DFT results

| compound | symmetry | theory | heat of formation [eV/atom] |
|---|---|---|---|
| Ag3VO4 | Pnma | HSE06 | -1.14 |
| Pt2TeSe4 | C2/m, no. 12 | r2SCAN+rVV10 | -0.35 |
| Ta3Bi | P4/mmm | r2SCAN+rVV10 | 0.02 |
| Zr2SiN4 | P2_1/c, no. 14 | r2SCAN | -1.52 |